{"compound": "Sc₆NiGa₅ (010) surface", "space_group": "Cmmm, no. 65", "system": "20.8 Å slab", "method": "r2SCAN meta-GGA", "mean density of states in a window of roughly ±0.2 eV centred on EF [states/eV per atom]": 0.625}
{"compound": "MnGa2S2Se2", "space_group": "P1", "system": "neutral S interstitial, 35-atom cell, from the pure elements", "method": "DFT (PBEsol)", "formation energy E_f [eV]": 1.29}
{"compound": "CaTi2N3", "space_group": "Immm", "system": "(010) surface, 8.3 Å film", "method": "DFT-LDA", "mean density of states in a window of roughly ±0.2 eV centred on EF [states/eV per atom]": 0.340}
{"compound": "Ta₅WRu₄", "space_group": "P4/mmm, no. 123", "method": "PBEsol+DMFT", "maximum long-time d-shell magnetic moment in the paramagnetic phase [Bohr magnetons]": 0.201, "instantaneous d-shell moment (maximum over sites) [Bohr magnetons]": 1.511, "ratio of the quasiparticle effective mass to the band mass": 1.117}